compound & system & theory & remark & result \\
\hline
the reaction Ti(N(CH3)2)3(Cp)* → Ti(cyclo[CCHCHCHCH])(N(CH3)2)3* + H* on Si-terminated TiSi(210) (axes b < c < a) & - & harmonic transition-state theory on RPBE//rev-vdW-DF2 & the barrier may be too low, as DFT didn't follow the whole path; the reactant is unbound in this method, so this means little & log10 kf(200 °C) in s⁻¹ 0.2; log10 kf(300 °C) in s⁻¹ 2.3; log10 kf(400 °C) in s⁻¹ 3.9 \\
reaction Ti(NH₂)Cl₃* + H* → Ti(NH₂)Cl₂* + HCl* on the N/Ti-terminated TiN(100) surface & - & harmonic transition-state theory on optB88-vdW//rev-vdW-DF2 & the same calculation in rev-vdW-DF2 missed its lab check on barriers; freeing the products takes more than this barrier; only an estimate, as no saddle converged; a reactant or product has no intact minimum & log10 of the forward rate constant in site⁻¹ s⁻¹ at 200 °C and unit coverages -9.9; log10 of the forward rate constant in site⁻¹ s⁻¹ at 300 °C and unit coverages -5.7; log10 of the forward rate constant in site⁻¹ s⁻¹ at 400 °C and unit coverages -2.7 \\
NH* → H* + N* on NH-precovered Rh(111) (6.0 NH/nm²) & surface cell area 1.01 nm² & harmonic transition-state theory on r2SCAN+rVV10//rev-vdW-DF2 & the same calculation in rev-vdW-DF2 missed its lab check on clean surfaces' barriers; the layer rearranges into a higher form than its reference, and a lower one may exist; the slab's lower magnetic state isn't used & log10 kf(200 °C) in s⁻¹ 2.1; log10 kf(300 °C) in s⁻¹ 4.1; log10 kf(400 °C) in s⁻¹ 5.5; 300 °C reverse rate constant per site at unit coverages, log10(k/s⁻¹) 3.1 \\
CH₃CH_ad → CH₂CH_ad + H_ad on TiSi₂(021) (C49 phase, Si termination, axes b > c > a) & - & harmonic transition-state theory on optB88-vdW//rev-vdW-DF2 & the same calculation in rev-vdW-DF2 missed its lab check on barriers & log10 kf(200 °C) in s⁻¹ 6.9; log10 kf(300 °C) in s⁻¹ 7.9; log10 kf(400 °C) in s⁻¹ 8.6; 300 °C reverse rate constant per site at unit coverages, log10(k/s⁻¹) 6.3 \\
reaction Ru(chd)(CO)3* → Ru(CO)3* + chd* on Ru(0001) precovered with 7.5 H per nm² & 1.59 nm² cell, chd: 1,3-cyclohexadiene & harmonic transition-state theory on RPBE//rev-vdW-DF2 & DFT didn't follow the whole path; may be too fast, as any rise to the separated fragments isn't counted & log10 kf(200 °C) in s⁻¹ -3.1; log10 kf(300 °C) in s⁻¹ 0.1; log10 kf(400 °C) in s⁻¹ 2.4; log10 of the reactive sticking coefficient at 300 °C, neglecting site blocking by the layer -12.9 \\
dissociation of adsorbed CH₂CH into adsorbed CH₂C and H on the Co/Si-terminated CoSi(100) surface & - & harmonic transition-state theory on optB88-vdW//rev-vdW-DF2 & the same calculation in rev-vdW-DF2 missed its lab check on barriers & log10 kf(200 °C) in s⁻¹ 0.9; log10 kf(300 °C) in s⁻¹ 3.1; log10 kf(400 °C) in s⁻¹ 4.6; 300 °C reverse rate constant per site at unit coverages, log10(k/s⁻¹) 9.1 \\
HI* + F* -> HF* + I* step on the Mo(110) slab & - & harmonic transition-state theory on RPBE//rev-vdW-DF2 & - & log10 of the forward rate constant in site⁻¹ s⁻¹ at 200 °C and unit coverages 12.0; log10 of the forward rate constant in site⁻¹ s⁻¹ at 300 °C and unit coverages 12.2; log10 of the forward rate constant in site⁻¹ s⁻¹ at 400 °C and unit coverages 12.2; 300 °C reverse rate constant per site at unit coverages, log10(k/s⁻¹) 3.9 \\
AlHF₂(a) → AlHF(a) + F(a) on the Ir(111) facet & - & harmonic transition-state theory on RPBE//rev-vdW-DF2 & a bond is so stretched that an adsorbate may be little more than its pieces; the barrier may be too low, as DFT didn't follow the whole path; the barrier may be far too high, as the path may not begin at the reactant's lowest pose & log10 kf(200 °C) in s⁻¹ -15.4; log10 kf(300 °C) in s⁻¹ -10.5; log10 kf(400 °C) in s⁻¹ -7.1; 300 °C reverse rate constant per site at unit coverages, log10(k/s⁻¹) -0.8 \\
surface reaction CNH(ads) → NH(ads) + C(ads) on Si-terminated PtSi(011) (lattice constants b < a < c) & - & harmonic transition-state theory on r2SCAN+rVV10//rev-vdW-DF2 & the same calculation in rev-vdW-DF2 missed its lab check on barriers; the surface itself rearranges & log10 kf(200 °C) in s⁻¹ -13.3; log10 kf(300 °C) in s⁻¹ -9.0; log10 kf(400 °C) in s⁻¹ -6.0; 300 °C reverse rate constant per site at unit coverages, log10(k/s⁻¹) -0.7 \\
the reaction Mo((CH3)3CN)2(N(CH3)2)2(NH2)* → Mo((CH3)3CN)2(HN(CH3)2)(N(CH3)2)(NH)* on Mo/N-terminated β-Mo2N(001) & - & harmonic transition-state theory on rev-vdW-DF2 & this method missed its lab check on barriers; the program warned about an electronic state; a much lower path may exist & log10 kf(200 °C) in s⁻¹ -7.8; log10 kf(300 °C) in s⁻¹ -3.9; log10 kf(400 °C) in s⁻¹ -1.1; log10 of the reverse rate coefficient in s⁻¹ at 300 °C -2.7 \\
the reaction CHNH* → HCN* + H* on Si-terminated Mo3Si(110) & - & harmonic transition-state theory on rev-vdW-DF2 & this method missed its lab check on barriers & log10 kf(200 °C) in s⁻¹ 0.4; log10 kf(300 °C) in s⁻¹ 2.7; log10 kf(400 °C) in s⁻¹ 4.3; 300 °C reverse rate constant per site at unit coverages, log10(k/s⁻¹) 4.8 \\
*AlH(CH₃)₂ + *RuCl₂(CO)₃ → *AlH(CH₃)₂Cl + *RuCl(CO)₃ on Al-terminated RuAl(100) & - & harmonic transition-state theory on RPBE//rev-vdW-DF2 & close to its periodic image, so may depend on the cell's size; only an estimate, as no saddle converged & log10 of the forward rate constant in site⁻¹ s⁻¹ at 200 °C and unit coverages 9.2; log10 of the forward rate constant in site⁻¹ s⁻¹ at 300 °C and unit coverages 9.9; log10 of the forward rate constant in site⁻¹ s⁻¹ at 400 °C and unit coverages 10.4; 300 °C reverse rate constant per site at unit coverages, log10(k/s⁻¹) 7.5 \\
splitting of adsorbed CH₃NH₂ into adsorbed CH₂NH₂ and one hydrogen adatom on the nitrogen-terminated (101̄1) plane of epsilon-phase TaN & - & harmonic transition-state theory on rev-vdW-DF2 & this method missed its lab check on barriers & log10 kf(200 °C) in s⁻¹ 4.1; log10 kf(300 °C) in s⁻¹ 5.5; log10 kf(400 °C) in s⁻¹ 6.6; 300 °C reverse rate constant per site at unit coverages, log10(k/s⁻¹) -0.7; base-10 logarithm of the reactive sticking coefficient at 300 °C 0.0 \\
Al(N(CH₃)₂)3Br* decomposition to Al(N(CH₃)₂)3* + Br* on the Al termination of Al₃Ta(110) & - & harmonic transition-state theory on optB88-vdW//rev-vdW-DF2 & the same calculation in rev-vdW-DF2 missed its lab check on barriers & log10 kf(200 °C) in s⁻¹ 6.7; log10 kf(300 °C) in s⁻¹ 7.9; log10 kf(400 °C) in s⁻¹ 8.8; 300 °C reverse rate constant per site at unit coverages, log10(k/s⁻¹) 3.2 \\
formation of Hacac* and Ni(acac)* from Ni(acac)2* and H* on Ni(111) & Hacac: acetylacetone (enol), acac: acetylacetonate & harmonic transition-state theory on rev-vdW-DF2 & this method missed its lab check on barriers; close to its periodic image, so may depend on the cell's size; the saddle is only one stage's, and another may be higher; DFT didn't follow the whole path & log10 of the forward rate constant in site⁻¹ s⁻¹ at 200 °C and unit coverages 0.7; log10 of the forward rate constant in site⁻¹ s⁻¹ at 300 °C and unit coverages 3.1; log10 of the forward rate constant in site⁻¹ s⁻¹ at 400 °C and unit coverages 4.9; 300 °C reverse rate constant per site at unit coverages, log10(k/s⁻¹) 8.8 \\
the reaction Ni(dmap)* → Ni(CH3N(CH3)CHCH(CH3)O)* + H* on Si-terminated NiSi2(111) & dmap: 1-dimethylamino-2-propoxide & harmonic transition-state theory on rev-vdW-DF2 & this method missed its lab check on barriers; the barrier may be too low, as DFT didn't follow the whole path & log10 kf(200 °C) in s⁻¹ -4.6; log10 kf(300 °C) in s⁻¹ -1.4; log10 kf(400 °C) in s⁻¹ 0.9; 300 °C reverse rate constant per site at unit coverages, log10(k/s⁻¹) 1.9 \\
*SiClF₃ → *SiClF₂ + *F on TaSi₂(101̄2) (Si-terminated) & - & harmonic transition-state theory on rev-vdW-DF2 & this method missed its lab check on barriers; the saddle is mainly another motion than the bond's breaking & log10 kf(200 °C) in s⁻¹ 5.4; log10 kf(300 °C) in s⁻¹ 6.5; log10 kf(400 °C) in s⁻¹ 7.3; 300 °C reverse rate constant per site at unit coverages, log10(k/s⁻¹) 3.7; base-10 logarithm of the reactive sticking coefficient at 300 °C -7.1 \\
the reaction Co(tmeda)(C2H5)Cl* → Co(tmeda)Cl* + C2H5* on Al/Co-terminated CoAl(110) & tmeda: tetramethylethylenediamine & harmonic transition-state theory on rev-vdW-DF2 & this method missed its lab check on barriers; the program warned about an electronic state; a lower path, on which other bonds change too, may exist; no saddle, as the path falls straight to the products & log10 kf(200 °C) in s⁻¹ 9.1; log10 kf(300 °C) in s⁻¹ 9.9; log10 kf(400 °C) in s⁻¹ 10.4 \\
CH₃NH(a) → CH₂NH(a) + H(a) on the W(110) facet & - & harmonic transition-state theory on RPBE//rev-vdW-DF2 & - & log10 kf(200 °C) in s⁻¹ 5.9; log10 kf(300 °C) in s⁻¹ 7.0; log10 kf(400 °C) in s⁻¹ 7.9; 300 °C reverse rate constant per site at unit coverages, log10(k/s⁻¹) 1.8 \\
the reaction Ni(CH3CH(CH2)CH3)Cl* → Ni(CH3C(CH2)CH3)Cl* + H* on Al/Ni-terminated NiAl(110) & - & harmonic transition-state theory on r2SCAN+rVV10//rev-vdW-DF2 & the same calculation in rev-vdW-DF2 missed its lab check on barriers; the barrier may be too low, as DFT didn't follow the whole path & log10 kf(200 °C) in s⁻¹ 9.2; log10 kf(300 °C) in s⁻¹ 9.9; log10 kf(400 °C) in s⁻¹ 10.4; 300 °C reverse rate constant per site at unit coverages, log10(k/s⁻¹) 5.4 \\
the reaction Al(N(CH3)2)F2* → Al(N(CH3)2)F* + F* on Al-terminated γ-TiAl(110) & - & harmonic transition-state theory on optB88-vdW//rev-vdW-DF2 & the same calculation in rev-vdW-DF2 missed its lab check on barriers & log10 kf(200 °C) in s⁻¹ 6.2; log10 kf(300 °C) in s⁻¹ 7.4; log10 kf(400 °C) in s⁻¹ 8.3; 300 °C reverse rate constant per site at unit coverages, log10(k/s⁻¹) 11.4; base-10 logarithm of the reactive sticking coefficient at 300 °C 0.0 \\
dissociation of adsorbed AlH(CH₃)Cl into adsorbed AlH(CH₃) and Cl on the Al/Ir-terminated IrAl(110) surface & - & harmonic transition-state theory on r2SCAN+rVV10//rev-vdW-DF2 & the same calculation in rev-vdW-DF2 missed its lab check on barriers; a bond is so stretched that an adsorbate may be little more than its pieces & log10 kf(200 °C) in s⁻¹ 10.6; log10 kf(300 °C) in s⁻¹ 10.9; log10 kf(400 °C) in s⁻¹ 11.2; 300 °C reverse rate constant per site at unit coverages, log10(k/s⁻¹) 11.6 \\
dissociation of adsorbed SiH₃SiH₂ into adsorbed SiH₃ and SiH₂ on Si-terminated hexagonal MoSi₂(101̄1) & - & harmonic transition-state theory on rev-vdW-DF2 & this method missed its lab check on barriers; a bond is so stretched that an adsorbate may be little more than its pieces; further bonds break past the saddle & log10 kf(200 °C) in s⁻¹ 11.2; log10 kf(300 °C) in s⁻¹ 11.7; log10 kf(400 °C) in s⁻¹ 12.1 \\
reaction BC* → B* + C* on Ni/Si-terminated NiSi(111) & - & harmonic transition-state theory on rev-vdW-DF2 & this method missed its lab check on barriers & log10 kf(200 °C) in s⁻¹ -0.2; log10 kf(300 °C) in s⁻¹ 2.1; log10 kf(400 °C) in s⁻¹ 3.8 \\
reaction Al(Me-amd)(CH3)* → Al(CH3)* + Me-amd* on Al-terminated θ-CuAl2(001) & Me-amd: N,N'-dimethylacetamidinate & harmonic transition-state theory on rev-vdW-DF2 & this method missed its lab check on barriers & log10 kf(200 °C) in s⁻¹ 7.9; log10 kf(300 °C) in s⁻¹ 9.0; log10 kf(400 °C) in s⁻¹ 9.8; 300 °C reverse rate constant per site at unit coverages, log10(k/s⁻¹) 9.4 \\
the reaction RuF5* + SiCl3* → RuF4* + SiCl3F* on Ru/Si-terminated CsCl-type RuSi(110) & - & harmonic transition-state theory on rev-vdW-DF2 & this method missed its lab check on barriers; only an estimate, as no saddle converged; further bonds break past the saddle & log10 of the forward rate constant in site⁻¹ s⁻¹ at 200 °C and unit coverages -0.1; log10 of the forward rate constant in site⁻¹ s⁻¹ at 300 °C and unit coverages 1.7; log10 of the forward rate constant in site⁻¹ s⁻¹ at 400 °C and unit coverages 2.9; 300 °C reverse rate constant per site at unit coverages, log10(k/s⁻¹) 3.1 \\
reaction H2* → 2 H* on Sc/Si-terminated ScSi(010) (axes c < a < b) & - & harmonic transition-state theory on optB88-vdW//rev-vdW-DF2 & the same calculation in rev-vdW-DF2 missed its lab check on barriers; the program warned about an electronic state & log10 kf(200 °C) in s⁻¹ 7.3; log10 kf(300 °C) in s⁻¹ 8.1; log10 kf(400 °C) in s⁻¹ 8.7; 300 °C reverse rate constant per site at unit coverages, log10(k/s⁻¹) 3.7; base-10 logarithm of the reactive sticking coefficient at 300 °C -3.9 \\
SiCH₃(a) → CH₃(a) + Si(a) on the Cu(111) facet & - & harmonic transition-state theory on r2SCAN+rVV10//rev-vdW-DF2 & the same calculation in rev-vdW-DF2 missed its lab check on barriers & log10 kf(200 °C) in s⁻¹ -4.3; log10 kf(300 °C) in s⁻¹ -1.3; log10 kf(400 °C) in s⁻¹ 0.8; 300 °C reverse rate constant per site at unit coverages, log10(k/s⁻¹) 8.4 \\
dissociation of adsorbed SiHCl₃ into adsorbed SiHCl₂ and an adsorbed Cl atom on Si-terminated MnP-type RhSi(011) (axes b < a < c) & - & harmonic transition-state theory on RPBE//rev-vdW-DF2 & the path may rise further; only an estimate, as no saddle converged; the reactant is unbound in this method, so this means little & log10 kf(200 °C) in s⁻¹ 9.4; log10 kf(300 °C) in s⁻¹ 9.9; log10 kf(400 °C) in s⁻¹ 10.3 \\